Simulation summary

Cd4TeSe3 [I-42m], (102) surface by r2SCAN+rVV10 → E_vac − E_VBM 5.82 eV
(001) beta-germanium disulphide surface by r2SCAN+rVV10 → E_vac − E_VBM 6.74 eV
Zn2GeSiN4 [P21], (101) surface by r2SCAN meta-GGA → E_vac − E_VBM 5.10 eV
Cs5Bi2 [R-3m], (0001) surface by r2SCAN meta-GGA → E_vac − E_VBM 1.75 eV
(001) Al2 O5 Si1 surface [I4₁/amd] by r2SCAN meta-GGA → E_vac − E_VBM 7.16 eV
(100) Ag2 As1 Rb1 S4 surface [I4̄2m] by r2SCAN+rVV10 → E_vac − E_VBM 5.04 eV
(101̄1) Ag1 Te2 Tm1 surface [P3̄m1] by r2SCAN+rVV10 (remark: 4f levels left out) → E_vac − E_VBM 5.33 eV
Li2Ti4O9 [P-3c1], (10-14) surface by r2SCAN meta-GGA → E_vac − E_VBM 7.50 eV